Computed values

At the scalar-relativistic r2SCAN level, an isolated pair of neutral Ni and Tc atoms (lowest electronic state found, the interaction energy over the bare nuclei's repulsion) (remark: not checked against measurements; r2SCAN's free Tc atom has a configuration that isn't the lowest in CCSD(T)) shows a screening function (1.5 Å apart) of 0.000583, a screening function (1.6 Å apart) of 0.000251, a screening function (1.8 Å apart) of -0.000132 and a screening function (2 Å apart) of -0.000292. According to scalar-relativistic r2SCAN, an isolated neutral Ne–Ge atom pair (lowest electronic state found, interaction energy divided by the bare nuclear Coulomb repulsion) (remark: not checked against measurements) has a screening function (0.15 Å apart) of 0.348, a screening function (0.2 Å apart) of 0.266, a screening function (0.25 Å apart) of 0.213, a screening function (0.3 Å apart) of 0.168, a screening function (0.35 Å apart) of 0.133 and a screening function (0.4 Å apart) of 0.106. At the scalar-relativistic r2SCAN level, an isolated neutral Al–Pb atom pair (lowest electronic state found, interaction energy divided by the bare nuclear Coulomb repulsion) (remark: not checked against measurements; lacks spin-orbit coupling, which matters here) shows a screening function (1.6 Å apart) of 0.00115, a screening function (1.8 Å apart) of 0.000482, a screening function (2 Å apart) of 0.000104, a screening function (2.2 Å apart) of -0.000144 and a screening function (2.4 Å apart) of -0.000300. At the scalar-relativistic r2SCAN level, an isolated pair of neutral Si and Hg atoms (lowest electronic state found, the interaction energy over the bare nuclei's repulsion) (remark: not checked against measurements) shows a screening function (0.25 Å apart) of 0.162, a screening function (0.3 Å apart) of 0.124, a screening function (0.35 Å apart) of 0.0978, a screening function (0.4 Å apart) of 0.0779, a screening function (0.45 Å apart) of 0.0624 and a screening function (0.5 Å apart) of 0.0503.